Crystal  Symmetry  Case  Theory  Result
SnSi5  P3m1  on the lattice of GeSi5  PET-OMAD-S (machine-learned potential)  Hill-averaged shear modulus GH 36.20 GPa; VRH-averaged elastic modulus E 97.52 GPa; second-order elastic constant C11 161.6 GPa; second-order elastic constant C12 82.19 GPa; second-order elastic constant C13 73.52 GPa; second-order elastic constant C33 174.6 GPa
rubidium bismuth arsenide Rb₆BiAs  #123  at 3 gigapascals  GGA-PBE  (V − V0)/V0 -17.31 %